Calculated properties

| formula | symmetry | system | theory | remark | result | expt. |
|---|---|---|---|---|---|---|
| Fe | No. 225 | (111) facet, 11.8 Å film | r2SCAN | doubtful | surface energy 3.00 J/m² | Fe (phase not stated): mean surface energy 2 J/m² (high temperature, creep of wires) |
| face-centered cubic Ag | - | - | RPBE | - | density of states within about 0.4 eV of the Fermi level 0.292 states/eV per atom; shear modulus (Hill average) 22.75 GPa; Young's modulus (Hill average) 61.73 GPa; elastic constant C11 85.70 GPa; elastic constant C12 64.89 GPa; elastic constant C44 38.13 GPa | shear modulus 27 GPa, Young's modulus 76 GPa (fcc, annealed), C11 124 GPa (fcc, 298 K), C12 89.7 GPa (single crystal, 293 K, isothermal), C44 46 GPa (fcc, single crystal) |
| NaBa$_3$SbO$_6$ | No. 167 | - | LDA | - | density 6.135 g/cm³; mean distance to the nearest neighbour 2.223 Å; lattice constant a 10.16 Å; lattice constant c 11.85 Å; mean distance from Sb to its 6 nearest neighbours 2.019 Å | - |
| RbKBrI | No. 123 | (110) facet, 7.1 Å film | PBE | - | electron affinity 1.74 eV | - |
| CaZn$_2$As$_2$ | No. 164 | (10-11) facet, 9.7 Å film | r2SCAN+rVV10 | - | ionization potential 4.94 eV | - |
| BiAlS3 | P3m1 | sheet, 2 layers | LDA | - | calculated band gap 0.19 eV | - |
| Sc$_2$O$_3$ | No. 164 | (0001) facet, 11.1 Å film | PET-MAD-S 1.6+D3(BJ) (machine-learned potential) | - | surface energy 0.91 J/m² | - |
| Cd$_3$Se$_2$Te | No. 156 | (11-20) facet, 4.4 Å film | PBE | - | electron affinity 3.37 eV | - |
| Ni | - | (111) slab, about 14 Å thick, with Fe for the outermost Ni | LDA | doubtful | density of states within about 0.2 eV of the Fermi level 1.502 states/eV per atom; spin polarisation near the Fermi level -58.77 %; largest spin moment on one atom 2.092 μB | - |
| Cd$_3$HgSeTe$_3$ | No. 160 | - | LDA | - | lattice constant a 8.964 Å; lattice constant c 10.94 Å | - |
| MgSn$_2$O$_3$ | No. 11 | neutral magnesium vacancy defect, 24-atom cell, from the pure elements | SevenNet-l3i5+D3(BJ) (machine-learned potential) | - | formation energy 3.51 eV | - |
| Cs$_4$TeSe$_5$ | No. 8 | - | MACE-MPA-0 (machine-learned potential) | - | shear modulus (Hill average) 5.57 GPa; Young's modulus (Hill average) 14.41 GPa; highest zone-centre vibration of the computed cell 236.7 cm⁻¹; energy of mixing from Cs2Te3 and Cs2Se3 in the Cc structure -14.94 meV/atom; Poisson's ratio (Hill average) 0.293; longitudinal speed of sound in a polycrystal 2.135 km/s | - |
| Si2CGe | Pmn21 | (100) surface, 8.1 Å film | PBE | - | electron affinity 4.71 eV | - |
| Zr$_2$GeSiO$_8$ | No. 82 | - | PBEsol | - | lattice constant a 4.805 Å; lattice constant c 10.50 Å; density 5.631 g/cm³; mean distance to the nearest neighbour 1.790 Å; mean distance from Zr to its 8 nearest neighbours 2.200 Å | - |
| CdGeI$_6$ | No. 149 | isolated sheet, 2 layers | PBE+D3(BJ) | - | electron affinity 5.87 eV | - |
| CaRbF3 | Pm-3m | - | PET-MAD-S 1.6+D3(BJ) (machine-learned potential) | - | shear modulus (Hill average) 27.42 GPa; Young's modulus (Hill average) 70.62 GPa; elastic constant C11 122.8 GPa; elastic constant C12 21.76 GPa; elastic constant C44 17.76 GPa; Poisson's ratio (Hill average) 0.288 | shear modulus 27.28 GPa (perovskite, 298 K, Hill average of measured single-crystal constants, ultrasonic pulse), Poisson's ratio 0.27 (cubic perovskite, 298 K, Hill average of measured single-crystal elastic constants, ultrasonic pulse) |
| SnSb2Te4 | R-3m | sheet, 2 layers | LDA | - | cleavage energy 0.32 J/m² | - |
| LaY$_2$LuO$_6$ | No. 156 | (11-20) facet, 3.7 Å film | SevenNet-l3i5 (machine-learned potential) | - | surface energy 0.97 J/m² | - |
| K | - | (111) slab, about 12 Å thick | r2SCAN+D3(BJ) | - | calculated band gap 0.00 eV | - |
| B1 ZrN | - | neutral nitrogen vacancy defect, 32-atom cell, Zr-rich | MACE-MPA-0 (machine-learned potential) | - | formation energy -0.50 eV | - |
| Rb$_2$NiF$_6$ | No. 225 | oxygen-for-fluorine substitution, 16.7% O | PBEsol | - | net spin moment of the cell 1 μB; largest spin moment on one atom 0.642 μB | - |
| Li2ZrN2 | P-3m1 | (10-11) surface, 5.0 Å film | PBEsol | - | surface energy 1.39 J/m² | - |
| monoclinic InGaO3 | C2/m | Zn substituting for Ga, 25% Zn | r2SCAN+rVV10 | - | net spin moment of the cell 1 μB; largest spin moment on one atom 0.220 μB | - |
| Zr$_2$AlN MAX phase | - | - | PET-OMAD-S (machine-learned potential) | - | formation energy -1.22 eV per atom | - |